Computed values

| Crystal | Case | Functional | Remark | Electronic energy of the singlet relative to the triplet [eV] |
|---|---|---|---|---|
| gaseous MoCl3(PMe3)2⁻ | triplet, anion of: trichlorobis(trimethylphosphine)molybdenum | B2GP-PLYP-D3(BJ)//ωB97X-D3(BJ) | the singlet is spin-contaminated, so the true gap is probably about twice this | 0.32 |